First-principles data

Calculations on PNH₃F₅ [#14] with r²SCAN+rVV10 shifted to the HSE06 gap yield an optical absorption edge at 1 μm⁻¹ (direct transitions only) of 10.20 eV, a computed E_onset − Eg of 0.14 eV, an optical absorption edge at 10 μm⁻¹ (direct transitions only) of 10.94 eV, an α_direct at λ = 589 nm of 0.00 per μm and an ideal solar cell efficiency for a 0.5 μm thick absorber with direct absorption only of 0.0 %.
With r²SCAN+rVV10 shifted to the HSE06 gap, we obtain for RbTl2SmBr6 [R3] (remark: 4f levels left out) an optical absorption edge at 1 μm⁻¹ (direct transitions only) of 4.88 eV, a computed E_onset − Eg of 0.16 eV, an optical absorption edge at 10 μm⁻¹ (direct transitions only) of 4.91 eV, an α_direct at λ = 589 nm of 0.00 per μm and an ideal solar cell efficiency for a 0.5 μm thick absorber with direct absorption only of 0.0 %.